DFT results

- NaAlSe2 [C2/c]: r²SCAN + spin-orbit coupling VB spin splitting 0.00 meV, α (VB spin splitting) 0.00 eV Å, conduction-band spin splitting Δc 0.00 meV, k-linear conduction-band spin-splitting coefficient 0.00 eV Å
- Ho(SeO3)F [P21/c]: r2SCAN (remark: 4f levels left out) band gap pressure coefficient -4.6 meV/GPa, calculated volume deformation potential of the band gap aV 0.33 eV, calculated direct-gap volume deformation potential aV 0.49 eV, bulk modulus −V(∂P/∂V) 70.1 GPa
- Y6Ag5Sn [Immm], 119Sn Mössbauer spectrum: r2SCAN Sn Mössbauer isomer shift with respect to CaSnO3 or SnO2 1.85 mm/s, quadrupole splitting ΔEQ of Sn -0.17 mm/s, main component Vzz of the EFG tensor at Sn 2.09 ×10²¹ V/m², EFG asymmetry parameter η at the Sn site 0.02
- Ni3Sn [Pmmn]: r2SCAN elastic constant C44 74.3 GPa, elastic constant C55 45.3 GPa, elastic constant C66 72.3 GPa
- C5H11NO2 [P21/c]: r²SCAN+rVV10 2p orbital population per C atom (occupied states) 2.8, mean energy of the filled carbon 2p states measured from the valence band edge -3.80 eV, 1s orbital population per H atom (occupied states) 0.7, mean energy of the filled hydrogen 1s states measured from the valence band edge -4.93 eV, 2p orbital population per O atom (occupied states) 4.6, mean energy of the filled oxygen 2p states measured from the valence band edge -2.84 eV
- AuTi4N3 [P63/mmc]: r2SCAN interband imaginary permittivity ε″ at 0.5 eV 89, interband imaginary permittivity ε″ at 0.75 eV 80, interband imaginary permittivity ε″ at 1 eV 53, interband imaginary permittivity ε″ at 1.25 eV 40, interband imaginary permittivity ε″ at 1.5 eV 31, interband imaginary permittivity ε″ at 2 eV 21
- Sr2Zn7 [R-3m]: r2SCAN average net Bader charge per Sr atom 1.28 e, average net Bader charge per Zn atom -0.37 e
- EuNi2Si2 [I4/mmm]: r2SCAN Eu 5d PDOS at EF (states/eV/Eu atom) 0.59, Eu 4f PDOS at EF (states/eV/Eu atom) 1.29, Ni 3d PDOS at EF (states/eV/Ni atom) 0.72, Si 3p PDOS at EF (states/eV/Si atom) 0.39